DFT results

Calculations on a substitutional fluorine impurity at the antimony site in cubic GaSb (charge state 0, optimized geometry with off-center F, similar to an interstitial-vacancy complex) with r2SCAN + T-matrix (remark: not checked against measurements) yield a lowest resonant phonon-scattering frequency (sharp or broad, from the scattering phase shifts) of 1.3 THz.
With rev-vdW-DF2, we obtain for the surface reaction Si2H6_ad → SiH3SiH2_ad + H_ad on Si-terminated NiSi2(111) in the presence of 15.6 coadsorbed Ni per nm² (surface cell area 1.15 nm²) (remark: this method missed its lab check on clean surfaces' barriers; the surface itself rearranges; it binds differently on the clean surface) an energy of the transition state less that on the clean surface, both relative to the gas of -2.34 eV.
With r2SCAN+rVV10, we obtain for a C atom (bonded to 2 O) of intact adsorbed CO2 on amorphous HfO2 surface with F at an areal density of 6.7 atoms/nm² (adsorbed at a surface density of 0.84 × 10¹⁴ per cm²) (remark: one small patch, and a learned potential made the glass; the surface is metastable, as it has a lower form; a bond of the surface opens) a shortest bond length C-O of 1.15 Å, a longest bond length C-O of 1.17 Å and a height above the adsorbate-free surface's top heavy atom of 0.1 Å.
Calculations on the reaction SiH2(NEt2)2 → SiH2(NEt2)* + NEt2* (dissociative adsorption) on bare alpha-quartz SiO2 (0001) with bridging-oxygen (siloxane) termination (1.44 nm² supercell) with HSE06-D3(BJ)//r2SCAN+rVV10 (remark: another bond may react more easily; may be largely strain; one edge is a state of the slab's back) yield a computed gap of the thin slab with its surface states (with the products adsorbed) of 4.58 eV.
With r2SCAN meta-GGA, we obtain for diffusion of the pair of substitutional Mn and a vacancy on Si sites along the (114)[1-10] symmetric tilt grain boundary in C11b MoSi2 (remark: not checked against measurements; a path might leave an antisite behind) a migration barrier (along [22-1]) of 4.91 eV, a migration barrier in the easiest direction minus the bulk's of 1.17 eV and a migration barrier in the easiest direction minus the bulk's, plus the segregation energy of -2.30 eV.
With DD-r2SCAN, we obtain for a defect pair of a substitutional carbon impurity at the nitrogen site and an aluminum vacancy in 2H-AlN (total spin moment of 0 μB in the -2 charge state and 1 μB in the -3 charge state, with a metastable structure in the -2 charge state) (remark: a lower electronic state was found; the pair isn't bound at some charges; such values missed their lab check) an emission width at 0 K (electron capture at charge -2) of 0.51 eV and an emission width at 0 K (hole capture at charge -3) of 0.49 eV.
With PBEsol at r2SCAN's lattice, we obtain for a defect pair of a substitutional chlorine impurity at the sulfur site and interstitial hydrogen in zincblende ZnS [F-43m, no. 216] (charge 0, C2v symmetry, local vibrational mode: the highest of 4, an asymmetric Zn-H-Zn stretch) (remark: rough, as the stretch pulls hard on its neighbours) a harmonic wavenumber (64-site cell, one k-point) of 1568 cm-1.
Calculations on a substitutional vanadium impurity at the aluminum site in corundum (Al2O3) (charge state 0, 2 unpaired spins) with r2SCAN meta-GGA yield a displacement of V from the lattice site of 0.02 Å.
Calculations on the aqueous oxidation of the Ge-H bond of GeH3-H by H2O2 with HCl (3 further explicit waters, etchant at 1 mol/L, its parts already together, one-step oxidation) with ωB97M-V/SMD//B3LYP-D4 (remark: this method missed its lab check; B3LYP-D4 and ωB97M-V disagree, so the saddle may be misplaced; probably too high, as this functional overestimates saddles with a long O-O bond; ωB97M-V's barriers for Ge and SiGe are far above those from measured etch rates) yield a gas-phase electronic part of the Gibbs energy barrier at 25 °C of 92.8 kJ/mol, a continuum solvation part of the Gibbs energy barrier at 25 °C of 8.7 kJ/mol, a zero-point part of the Gibbs energy barrier at 25 °C of -6.3 kJ/mol, a thermal enthalpy part of the Gibbs energy barrier at 25 °C of 2.4 kJ/mol and an entropic (-TΔS) part of the Gibbs energy barrier at 25 °C of 35.3 kJ/mol.
Calculations on the reaction Mo(CH2CHCH2)Cp(CO)2* + O* → Mo(CH2CHCH2)(CO)2* + cyclo[CH(O)CHCHCHCH]* on Mo(110) precovered with 4.6 O per nm² (surface cell area 1.75 nm²) with harmonic transition-state theory on optB88-vdW//rev-vdW-DF2 (remark: the same calculation in rev-vdW-DF2 missed its lab check on clean surfaces' barriers; the barrier may be too low, as DFT didn't follow the whole path; DFT didn't follow the whole path; may be too fast, as any rise to the separated fragments isn't counted) yield a log10 of the forward rate constant in s⁻¹ (200 °C, per site at unit coverages) of -25.0, a log10 of the forward rate constant in s⁻¹ (300 °C, per site at unit coverages) of -18.4 and a log10 of the forward rate constant in s⁻¹ (400 °C, per site at unit coverages) of -13.8.
With TASK on r2SCAN+rVV10 geometries, we obtain for γ-InSe (R3m) doped with Cl on 2% of the Se sites (3.4×10²⁰ cm⁻³) (bulk layered host, neutral dopant superlattice, site next to 3 In on the +z side of its layer, pristine r2SCAN+rVV10 lattice constants, without spin-orbit coupling) (remark: not checked against measurements) a shift of the valence band edge on doping (aligned at the host's cores) of -0.037 eV, a spectral weight kept by the valence band edge of 98 %, a share of the valence band edge on Cl of 0.3 %, a shift of the conduction band edge on doping (aligned at the host's cores) of -0.067 eV, a spectral weight kept by the conduction band edge of 97 % and a share of the conduction band edge on Cl of 1.2 %.
Calculations on an O vacancy near the interface of Si4O5N2 on Si(001) (4.7 Å into the amorphous Si4O5N2 from interface 1, at a site bonded to 2 Si) with HSE06 hybrid DFT (remark: one site in one model; one charge is only metastable; the defect moves or rebonds away from this site; its rebonding leaves an atom further out short of a bond; not converged with the cell's size; this method missed its lab check) yield a mass-weighted displacement ΔQ between the charge states (+2/+1) of 3.3 amu^½ Å.
Calculations on an O atom (bonded to 3 In; 3.36 Å from the defect) at interstitial H (charge -1; as a hydroxyl; nearest metals In at 2.5 Å, In at 2.5 Å, In at 2.6 Å, In at 2.9 Å and In at 2.9 Å) in amorphous InZnO_x (In/Zn = 5/1) with HSE06 on r2SCAN geometries (remark: such values missed their lab check; a learned potential made the glass; the structure isn't a minimum in HSE06; it may ionize in a larger cell; metals trap two of the electrons, and in HSE06 such forms are almost never as stable as charge +1; includes a lasting rearrangement of the glass) yield a quadrupole coupling C_Q of ¹⁷O of 5.88 MHz.
Calculations on Zr on Mo's site in Mo2C [Pbcn] (rich limits set by the pure elements or spontaneous vacancies, ignoring other compounds) with optB86b-vdW on r2SCAN geometries (remark: not checked against measurements) yield a solution energy (Mo-rich, Zr from bulk Zr) of -0.85 eV and a solution energy (C-rich, Zr from bulk Zr) of -1.13 eV.
With r2SCAN on HSE06 geometries, we obtain for Hg on Si's site in β-Si3N4 [P63/m] (charge 0, spin 1, about Cs symmetry, nucleus: N with 2 Si at 1.73 Å and 1 Hg at 2.16 Å, with the most spin) (remark: in a test radical the isotropic part was over 25% off the all-electron value) an isotropic ¹⁴N hyperfine coupling a of 23.4 MHz and an axial ¹⁴N hyperfine coupling b (A∥ = a + 2b) of 16.8 MHz.
Calculations on an extra Ga atom in amorphous La2Si2O7 (charge +3, mean over cells) with r2SCAN meta-GGA (remark: not checked against measurements; a learned potential made the glass; a lower path may be missing) yield a barrier to migrate 10 Å from its lowest site of 3.36 eV.